Simulation summary

crystal & symmetry & functional & average volume per atom [Å^3/atom] \\
\hline
titanium vanadium nitride (Ti3V2N4) & C2/m & r2SCAN+D3(BJ)-ATM & 9.9 \\
Zr-Au-Zn compound Zr2AuZn & Fmmm & r2SCAN meta-GGA & 18.9 \\
InGa3AlAs3Sb2 & Cm & MACE-MPA-0+D3(BJ) (machine-learned potential) & 26.1 \\
calcium niobium nitride (Ca2NbN3) & C2/c & HSE06 hybrid DFT & 15.3 \\